First-principles data

DFT-r2SCAN gives the Ca2 F8 Rh1(001) surface [C2/m] (thickness t = 8.5 Å) a specific surface energy of 0.52 J m-2. rev-vdW-DF2 predicts that As3 Bi1 Cl4 Te4 [Cm] (remark: doubtful: it includes the strain energy of another functional's geometry) has a ΔE_mix vs. P63mc TeAsCl and P63mc TeBiCl of 13.09 meV atom⁻¹. MGGAC gives a neutral vacancy on the Pd sublattice in Pd1 Rh3 [I4/mmm] (supercell size: 32 atoms) a density of states within about 0.4 eV of the Fermi energy of 1.443 states/eV per atom. rMS-RPBEl predicts that C replacing B in hR24-WB3 [R-3m] (substituted fraction x = 1/24) has a density of states within about 0.4 eV of the Fermi energy of 0.125 states/eV per atom.